Simulation summary

We ran r2SCAN+rVV10 on a surface S atom (bonded to 3 Zn, and to Zn of the adsorbate; 2.0 Å below the adsorbate-free surface's top heavy atom) beside the adsorbed product of the step S-H* + ZnEt2 → S-ZnEt* + C2H6 on zinc-blende ZnS(110) with mixed molecular and dissociated H2S, one per top Zn, one third as SH and H (coverage 0.82 per nm²) (remark: the surface is metastable, as it has a lower form; the product may have lower forms) and found that its minimum bond distance r_min(S–Zn) is 2.30 angstrom, its longest S–Zn bond length is 2.31 angstrom and its substrate–adsorbate bond distance d(S–Zn) is 2.39 angstrom.